Compound  Case  Method  Remark  Result
amorphous InGaZnO4 (cooled at 270 K/ps)  In atom (bonded to 6 O; 3.84 Å from the defect) at an O vacancy holding two H (charge +2; as one H on metal and a hydroxyl; the missing O was bonded to 2 In, 1 Ga and 1 Zn; nearest metals Ga at 1.7 Å, Zn at 2.2 Å, In at 2.3 Å, In at 2.3 Å and In at 3.7 Å)  LAK on r2SCAN geometries  such values missed their lab check, which had only other elements; a learned potential made the glass; the sign means little, as η is near 1  quadrupole coupling C_Q of ¹¹⁵In -154 MHz
amorphous In-Ga-Zn oxide (In:Ga:Zn = 2:2:1)  In atom (neighbours O at 2.10, 2.12, 2.13 and 2.19 Å; H at 1.81 Å; nearest metal Zn at 3.11 Å; 1.81 Å from the defect) at interstitial H (charge -1; as H on metal; nearest metals In at 1.8 Å, Ga at 1.9 Å, Zn at 3.3 Å, In at 3.4 Å and In at 3.4 Å)  r²SCAN  such values missed their lab check, which had only other elements; a learned potential made the glass; usually not the lowest form at this charge; includes a lasting rearrangement of the glass; the sign means little, as η is near 1  quadrupole coupling C_Q of ¹¹⁵In -68 MHz; field-gradient asymmetry η 0.93